Compound	Case	Theory	Remark	Result
(101) face of α-cristobalite (SiO₂) bearing 4.9 single silanols (≡Si–OH) per square nanometre	reaction Y-O-H* + SiH(NMe2)3 → Y-O-SiH(NMe2)2* + HNMe2 (next cycle's ligand exchange; following O-H* + YCp3 → O-Y(C5H5)2* + CpH and then O-Y(C5H5)2* + H2O → O-Y(C5H5)(OH)* + CpH and then O-Y(C5H5)(OH)* + H2O → O-Y(OH)2* + CpH; the grafted Y is bonded to three O and one OH of the surface), A_cell = 1.63 nm²	HSE06-D3(BJ)//r2SCAN+rVV10 with a ωB97M-V cluster correction	not checked against measurements; a surface group had already gained or lost an atom, unlike in the equation; the reference surface relaxed to a lower form; the starting fragment isn't quite the equation's	adsorption energy E_ads of the reactant (negative = exothermic) -1.18 eV; ΔE from infinitely separated reactants to infinitely separated products -0.90 eV; ΔE_rxn from separated reactants to products still adsorbed on the surface -1.20 eV; volatile by-product desorption energy 0.30 eV
hydroxylated α-Al2O3(0001), with 15.3 bridging OH per nm²	reaction O-H* + InEt3 → O-InEt2* + C2H6 (first ligand exchange), 1.37 nm² cell	r2SCAN+rVV10	not checked against measurements	adsorption energy E_ads of the reactant (negative = exothermic) -1.43 eV; ΔE from infinitely separated reactants to infinitely separated products -1.84 eV; ΔE_rxn from separated reactants to products still adsorbed on the surface -2.15 eV; volatile by-product desorption energy 0.32 eV
Ge(100)-(2×1), with one F on each dimer atom	etch step (*Ge)2(*GeF)GeF + MeOH(g) → (*Ge)2(*GeF)Ge(OCH3) + HF(g) (MeOH replacing F), 1.28 nm² cell	HSE06-D3(BJ)//r2SCAN+rVV10 with a ωB97M-V cluster correction	not checked against measurements	adsorption energy E_ads before reaction (negative = exothermic) -0.69 eV; relative energy of the separated products (separated reactants = 0) -0.02 eV; E(adsorbed products) − E(separated reactants) -0.60 eV; desorption energy E_des of the volatile product 0.58 eV
H-terminated Si₀.₅Ge₀.₅(100)-(2×1) with one H per dimer atom	etch step (*Ge)2(*SiH)Ge• + Cl2(g) → (*Ge)2(*SiH)GeCl + Cl(g) (the dangling bond taking Cl from Cl2), A_cell = 1.22 nm²	RPBE//r2SCAN+rVV10	not checked against measurements; one random arrangement of the alloy; without the halogen atom's spin-orbit coupling	adsorption energy E_ads before reaction (negative = exothermic) 0.10 eV
β-Si₃N₄(0001) (NH₂: 6.0 nm⁻², NH: 6.0 nm⁻²)	etch step (*N)2(*NH)TiF + HF(g) → (*N)2TiF2···*NH2 (HF adding across the Ti-N back bond (to *NH); Ti in place of the reacting Si atom), A_cell = 1.50 nm²	RPBE//r2SCAN+rVV10	not checked against measurements	adsorption energy E_ads before reaction (negative = exothermic) -0.41 eV; ΔE (separated reactants → product) -0.35 eV
otherwise H-covered Si(001)-2×1 with rebonded SB steps	reaction PH2C(CH3)3(g) → PH2* + C(CH3)3* (dissociative adsorption) at two neighbouring rebonded atoms at a step's foot (bare Si and bare Si), 4.73 nm² cell	HSE06-D3(BJ)//r2SCAN+rVV10	not checked against measurements	E_ads before reaction (negative = bound) -1.86 eV; reaction energy ΔE, separated reactants → product -3.03 eV
fluorinated wurtzite ZnO(10-10), with 11.9 F per nm²	etch step *ZnF2 + HCl(g) → *ZnF2-Cl + H (on 1 O), where Cl is shared with Zn (HCl splitting its H-Cl bond), 1.34 nm² cell	rev-vdW-DF2//r2SCAN+rVV10	not checked against measurements; the surface is metastable, as it has a lower form	adsorption energy E_ads before reaction (negative = exothermic) -0.27 eV; ΔE (separated reactants → product) -0.90 eV
clean GaAs(001)-c(4×4)β	reaction AsH2C(CH3)3(g) → AsHC(CH3)3* + H* (dissociative adsorption) at the two atoms of one dimer (bare As and bare As), the dimer is the middle one of its block, 1.28 nm² cell	RPBE//r2SCAN+rVV10	not checked against measurements	E_ads before reaction (negative = bound) 0.25 eV; reaction energy relative to the separated reactants, product at the best site found 0.25 eV
a-HfO₂ surface, F surface density 6.7 nm⁻²	ligand transfer F* + B(CH3)3 → CH3* + BF(CH3)2, which hands CH3 to a top Hf atom (originally bonded to 5 F and 1 O), 1.19 nm² slab cell	rev-vdW-DF2//r2SCAN+rVV10	not checked against measurements; one patch of a glass that a learned potential made; the surface is metastable, as it has a lower form	E_ads before reaction (negative = bound) -0.46 eV; ΔEr from isolated reactants to desorbed products 0.70 eV; reaction energy to the adsorbed products, referenced to the separated reactants, excluding desorption 0.32 eV; ΔE_des of the gaseous product 0.37 eV